DFT results

According to r2SCAN+rVV10//rev-vdW-DF2, adsorbed SiH3OC(CH3)(CHC(CH3)(O)) on Mo(321) (remark: the same calculation in rev-vdW-DF2 missed its lab check on binding energies; a lower, chelated state may have been missed; some starts fell apart, so it may be short-lived) has a harmonic Gibbs free energy of adsorption at 10 Pa and 200 °C of -3.30 eV, a harmonic Gibbs free energy of adsorption at 10 Pa and 300 °C of -2.97 eV and a harmonic Gibbs free energy of adsorption at 10 Pa and 400 °C of -2.64 eV. According to RPBE//rev-vdW-DF2, the CoF2 adsorbate on the Co/Si-terminated CoSi(100) facet (remark: the same calculation in rev-vdW-DF2 missed its lab check on binding energies; some starts fell apart, so it may be short-lived) has a harmonic Gibbs free energy of adsorption at 10 Pa and 200 °C of -0.82 eV, a harmonic Gibbs free energy of adsorption at 10 Pa and 300 °C of -0.55 eV and a harmonic Gibbs free energy of adsorption at 10 Pa and 400 °C of -0.29 eV.